Computed values

1. amorphous In-Ga oxide (In:Ga = 1:5), O atom (bonded to 2 In and 1 Ga; to 1 In and 2 Ga without the defect; 3.84 Å from the defect) at interstitial H (charge -1; as H on metal; nearest metals In at 1.7 Å, Ga at 2.3 Å, Ga at 2.7 Å, Ga at 2.9 Å and Ga at 3.0 Å): r²SCAN (remark: such values missed their lab check; a learned potential made the glass; usually not the lowest form at this charge; includes a lasting rearrangement of the glass) ¹⁷O quadrupole coupling C_Q (eQV_zz/h) 4.05 MHz, quadrupolar asymmetry 0.29